First-principles data

crystal & space group & system & theory & remark & result \\
\hline
O1 Zn1 & - & Sr$_{Zn}$ center, neutral, 1e20 defects/cm³ & r2SCAN + T-matrix and Boltzmann transport & this method missed its lab check; the longest shear waves are probably too slow & average phonon-defect scattering rate at 0.5 THz due to the mass difference only 0.0015 ns⁻¹; average phonon-defect scattering rate at 1 THz due to the mass difference only 0.023 ns⁻¹ \\
Ga1 In1 O4 Zn1 & R3m, no. 160 & Re$_{In}$ center, ordered model, charge +1, 3 unpaired electrons, no free-carrier scattering, 1e20 defects/cm³ & r2SCAN + T-matrix and Boltzmann transport & this method missed its lab check on dopants that give free carriers; leaves out scattering by the defect's spin or reorientation; the real, disordered material conducts heat much less well & average phonon-defect scattering rate at 0.5 THz due to the mass difference only 0.0064 ns⁻¹; average phonon-defect scattering rate at 1 THz due to the mass difference only 0.11 ns⁻¹; average phonon-defect scattering rate at 1.5 THz due to the mass difference only 0.75 ns⁻¹; average phonon-defect scattering rate at 2 THz due to the mass difference only 6.2 ns⁻¹; average phonon-defect scattering rate at 3 THz due to the mass difference only 15 ns⁻¹; average phonon-defect scattering rate at 4 THz due to the mass difference only 29 ns⁻¹ \\
β-Ga$_{2}$O$_{3}$ & C2/m, no. 12 & Ir$_{Ga}$ center, octahedral Ga site, neutral, 1e20 defects/cm³ & HSE06 (partly with r2SCAN force constants) + T-matrix and Boltzmann transport & the same calculation in r2SCAN missed its lab check & average phonon-defect scattering rate at 1.5 THz due to the mass difference only 2.0 ns⁻¹; average phonon-defect scattering rate at 2 THz due to the mass difference only 12 ns⁻¹; average phonon-defect scattering rate at 3 THz due to the mass difference only 96 ns⁻¹; average phonon-defect scattering rate at 4 THz due to the mass difference only 55 ns⁻¹; average phonon-defect scattering rate at 6 THz due to the mass difference only 28 ns⁻¹ \\